## Hf₃N₆TiZr₂ (C2/m, no. 12), uniaxial [001] strain of +1.2%
DFT (PBEsol) results
mean atomic volume: 11.3 A^3/atom

## CoFe₃Ni₅Pt₃ (Pmm2, no. 25), (001) plane strained biaxially by +2%
PET-OMat-S (machine-learned potential) results
energy difference ΔE with respect to the unstrained lattice: 7.239 meV atom⁻¹
mean biaxial stress (tension positive): 4.518 GPa

## CuMnO₂ (P-1, no. 2), +4.5% biaxial strain parallel to (001), zero out-of-plane strain
DFT (PBEsol) results
remark: doubtful: the k-points may have missed a band edge, or a crossing of bands
CBM effective mass: 0.95 m_0

## Ni4GeSi3 (Pm), +2.25% shear strain between [001] and [100]
optB88-vdW results
average DOS within approximately ±0.2 eV of the Fermi level: 0.307 states/eV per atom
energy difference ΔE with respect to the unstrained lattice: 2.387 meV atom⁻¹
tangential stress: 2.658 GPa

## Ru
r2SCAN meta-GGA results
density ρ: 12.44 g/cm^3
average nearest-neighbour interatomic distance: 2.644 Å
cell length a: 2.700 Å
unit cell dimension c: 4.272 Å
average of the 12 shortest interatomic distances from the Ru site: 2.672 Å
experiment: density = 12.2 g/cm³ (hcp, 293 K), a = 2.7 Å (hex)

## AsNb₂P (Pc, no. 7)
MS2 results
theoretical band gap: 0.00 eV

## Mo₅N₈Nb₃ (Cm, no. 8), uniaxial [100] strain of +0.8%
DFT (PBE) results
maximum distance from N to its first-shell neighbors: 2.241 Å
mean transverse strain ε_trans: -0.215 %

## S₃TeTiW (P3m1, no. 156)
PBE+D3(BJ) results
density ρ: 6.551 g/cm^3
average nearest-neighbour interatomic distance: 2.470 Å
cell length a: 3.243 Å
unit cell dimension c: 12.67 Å
average of the 6 shortest interatomic distances from the W site: 2.427 Å

## ilmenite LiNbO₃
DFT (PBEsol) results
directionally averaged hole effective mass (harmonic mean): 1.753 m_0

## Ge₂NiPt₃Si₂ (Pm, no. 6), strained +3% in shear between [010] and [100]
SevenNet-0 (machine-learned potential) results
energy difference ΔE with respect to the unstrained lattice: 1.268 meV atom⁻¹
tangential stress: 0.882 GPa

## CuO₂Sn (Pm, no. 6)
PBEsol+D3(BJ) results
mean Fermi velocity ⟨vF⟩: 4.228 10⁵ m/s

## L12 Pd3Pt (Pm-3m)
revPBE results
mean atomic volume: 15.5 A^3/atom